Computed values

formula; space group; case; functional; distance between the Si-Ga neighbours that the load stretches most (at 17.5% shear strain) [Å]; distance between the Si-Ga neighbours that the load stretches most (at 21% shear strain) [Å]; distance between the Si-Ga neighbours that the load stretches most (at 24.5% shear strain) [Å]; distance between the Si-Ga neighbours that the load stretches most (at 28% shear strain) [Å]; distance between the Si-Ga neighbours that the load stretches most (at 31.5% shear strain) [Å]; distance between the Si-Ga neighbours that the load stretches most (at 35% shear strain) [Å]
Si; #227; ordered alloy formed by replacing 1 out of every 16 Si atoms with Ga, charge-neutral Si15Ga cell with F-43m symmetry, sheared on the (111) plane in the [11-2] direction, remaining stresses relaxed to zero; r2SCAN; 2.425; 2.440; 2.458; 2.470; 2.487; 2.502